PBE run on In3PAs2 (P3m1), +3% biaxial strain in the (0001) plane, other dimensions held finished: mean distance to the nearest neighbour = 2.667 Å, shortest distance from P to its first shell of neighbours = 2.609 Å, longest distance from P to its first shell of neighbours = 2.682 Å
PBE0 run on CuAu-type GaInAs2 finished: computed smallest direct gap = 1.350 eV; vs measured: Ga0.5In0.5As (alloy, F-43m): band gap = 0.75 eV
AM05 run on ScGaN2 (P3m1) finished: formation energy = -1.20 eV/atom
r2SCAN run on Cs2PbClF6 (Fm-3m, #225) finished: formation energy = -2.18 eV/atom
rVV10 run on Pt2Si3C3Sn2 (P3m1, #156) finished: density of states within about 0.2 eV of the Fermi level = 0.286 states/eV per atom
PBEsol run on NaScZn4P4 (P2/m, #10) (remark: doubtful) finished: shear modulus (Hill average) = 48.34 GPa, Young's modulus (Hill average) = 120.1 GPa, Poisson's ratio (Hill average) = 0.242, longitudinal speed of sound in a polycrystal = 5.714 km/s, transverse speed of sound in a polycrystal = 3.335 km/s, elastic Debye temperature = 425.6 K
PBEsol run on SrBaZr2O6 (P4/mmm), +4.5% shear strain between [001] and [100] finished: computed smallest direct gap = 3.218 eV
PBEsol run on CuIrAl (Pmmm) finished: bulk modulus = 159 GPa
HSEsol run on InAl2AsBi2 (Cm, #8) finished: computed band gap = 0.00 eV
r2SCAN run on Ga4As3Bi (Pmm2, #25) finished: longest distance from As to its first shell of neighbours = 2.494 Å
PBE run on Hg4Zn4S7Se (P3m1, #156) finished: lowest optical phonon at the zone centre (negative if imaginary) = 17.78 cm⁻¹
PET-MAD-S 1.6 (machine-learned potential) run on beta-molybdenum digermanide (I4/mmm, #139), under biaxial strain of +1% in the (001) plane finished: lowest optical phonon at the zone centre (negative if imaginary) = 174.5 cm⁻¹